Simulation summary

A neutral O interstitial in Ta10Ga6C [P-31m] (34-atom cell) was studied in HSE06, where its electronic density of states near the Fermi level (within about 0.4 eV) equals 0.250 states/eV per atom.
AuAg<sub>2</sub> [I4<sub>1</sub>/amd] was studied in HSE06, where its electronic density of states near the Fermi level (within about 0.4 eV) equals 0.256 states/eV per atom.
Within r2SCAN, HfTa<sub>2</sub>C<sub>2</sub> [Immm] is found to have a unit-cell edge length a of 3.211 Å, a lattice parameter b of 4.340 Å, a unit cell dimension c of 9.822 Å, a crystal density of 13.69 g/cm³, an average nearest-neighbour interatomic distance of 2.199 Å and a mean Hf–neighbor distance (4 nearest neighbors) of 2.292 Å.
zirconium disilicide (ZrSi<sub>2</sub>) [P2<sub>1</sub>/m] was studied in PBEsol, where its electronic density of states near the Fermi level (within about 0.4 eV) equals 0.274 states/eV per atom, its arithmetic mean of the Voigt and Reuss shear moduli equals 102.5 GPa, its polycrystalline Young's modulus (Hill) equals 245.6 GPa, its polycrystalline Poisson's ratio ν (Hill average) equals 0.197, its longitudinal wave velocity of the polycrystalline aggregate equals 7.373 km/s and its v<sub>t</sub> (polycrystal) equals 4.527 km/s. Experiment gives ZrSi2 (Cmcm) a Young's modulus of 234.8 GPa (ceramic, 293 K, hot pressed, grain size 20-30 um) and a Poisson's ratio of 0.22.
Within HSE06+D3(BJ), Te at the Se position (site 3 of 5) in HfSn<sub>4</sub>Se<sub>10</sub> [P-3m1] (1 in 30) is found to have a theoretical widest DOS gap near the Fermi level E<sub>F</sub> of 1.017 eV and a theoretical HOMO-LUMO gap of 1.017 eV.
A neutral Ag vacancy defect (site 2 of 4) in AgAl [I4mm] (24-atom cell, Al-rich) was studied in r2SCAN, where its E<sub>form</sub> equals 0.67 eV.
Within r2SCAN, a neutral As vacancy in Yb4Rh7As6 [Im-3m] (34-atom cell, from the pure elements) is found to have an E<sub>form</sub> of 2.56 eV.
Ca<sub>4</sub>IrZn [C2/c] was studied in r2SCAN, where its electronic density of states near the Fermi level (within about 0.4 eV) equals 0.561 states/eV per atom.
Within HISS+SOC, the (110) surface of SrAgBi [F-43m] (10.0 Å film) is found to have an E<sub>vac</sub> − E<sub>CBM</sub> of 3.20 eV.
Within PBEsol, a (110)-oriented surface of Ti<sub>5</sub>Ru [P4/mmm] (6.4 Å film) is found to have a surface formation energy of 2.03 J/m^2.
Within r2SCAN, a neutral Cu-on-Pd antisite defect in MgY<sub>3</sub>Pd<sub>2</sub>CuAl<sub>2</sub> [Amm2] (36-atom cell) is found to have a mean radial displacement of the defect's first coordination shell (positive outward) of -0.005 Å and a largest host-atom relaxation distance of 0.032 Å.
A neutral Ga vacancy (site 2 of 3) in InGa6P7 [P1] (28-atom cell) was studied in PBEsol (remark: doubtful), where its net magnetic moment of the simulation cell (spin only) equals 0.165 Bohr magnetons and its maximum spin magnetic moment on a single atom equals 0.046 Bohr magnetons.
Within PBEsol, Hf<sub>3</sub>Fe<sub>4</sub>In [C2/m] is found to have an average volume per atom of 14.7 A^3/atom.
CoNi3Cu2 [P-3m1] was studied in PBEsol, where its total magnetic moment per atom equals 0.55 Bohr magnetons per atom.
The (11-20) surface of SrMnF6 [R-3m] (7.1 Å film) was studied in r2SCAN+rVV10, where its total magnetic moment per atom equals 0.38 Bohr magnetons per atom.
Within optPBE-vdW, a (10-10)-oriented surface of La<sub>3</sub>Pd<sub>2</sub>NiSn<sub>3</sub> [P-62m] (13.1 Å film) is found to have an E<sub>vac</sub> − E<sub>F</sub> of 3.02 eV.
Hf<sub>3</sub>Ir<sub>5</sub>B<sub>2</sub> [P4/mbm] was studied in AM05, where its electronic density of states near the Fermi level (within about 0.4 eV) equals 0.317 states/eV per atom.
Within rev-vdW-DF2, HfSnS<sub>4</sub> [P2<sub>1</sub>/m] is found to have an effective mass of electrons of 0.79 m0.
In<sub>11</sub>SnSe<sub>12</sub> [Cm] was studied in HSE06, where its electronic density of states near the Fermi level (within about 0.4 eV) equals 0.142 states/eV per atom.
The (11-20) surface of Ru2Co3Ni [P3m1] (3.9 Å film) was studied in r2SCAN, where its total magnetic moment per atom equals 1.24 Bohr magnetons per atom.
Co at the Nb position in Nb<sub>3</sub>S<sub>4</sub> [P6<sub>3</sub>/m] (1 in 12) was studied in MACE-MPA-0 (machine-learned potential), where its energy of substitution equals 2.18 eV.
Sr<sub>3</sub>Ca<sub>15</sub>Bi<sub>2</sub>Te<sub>16</sub> [P1] (far pair) was studied in HSE06, where its theoretical widest DOS gap near the Fermi level E<sub>F</sub> equals 1.036 eV, its theoretical HOMO-LUMO gap equals 0.440 eV, its net magnetic moment of the simulation cell (spin only) equals 2 Bohr magnetons and its maximum spin magnetic moment on a single atom equals 0.468 Bohr magnetons.
A neutral Sn-on-Nb antisite (site 5 of 6) in Nb14PtSn [Cmmm] (32-atom cell) was studied in r2SCAN, where its electronic density of states near the Fermi level (within about 0.4 eV) equals 0.882 states/eV per atom.
La<sub>4</sub>Cs<sub>4</sub>SeS<sub>3</sub>Te<sub>4</sub> [R3m] was studied in SG4, where its theoretical energy band gap equals 1.51 eV.